DFT results

Formula  System  Functional  Remark  Solution energy (taking up hexagonal La2O3 and HF and giving off monoclinic HfO2 and H2O) [eV per La]
a free-standing (001) film of 6 cation layers cut from polar orthorhombic (Pca21) HfO2  polar axis c, 1×2 cell, with 2 × (OH⁻ added on the positive face and H⁺ added on the negative face), doped with 1 La for Hf and 1 F for O per 52 Å² cell, dopants in the middle layers  r2SCAN on r2SCAN+rVV10 geometries  not checked against measurements  -0.886